Calculated properties

Task: estimate the r²SCAN result for NaZnF3 [R3c] (remark: without LO-TO splitting).
Answer: highest-frequency Γ mode without LO–TO splitting 512 cm^-1

Q: What does r²SCAN+rVV10 give for LiAgAs2Te4 [C2/m] (remark: without LO-TO splitting)?
A: The highest-frequency Γ mode without LO–TO splitting is 265 cm^-1.

Q: What does r²SCAN give for CsLuCdTe3 [Cmcm] (remark: without LO-TO splitting)?
A: The highest-frequency Γ mode without LO–TO splitting is 170 cm^-1.

Task: estimate the r²SCAN result for VSbO5 [Cmcm] (remark: without LO-TO splitting).
Answer: highest-frequency Γ mode without LO–TO splitting 1039 cm^-1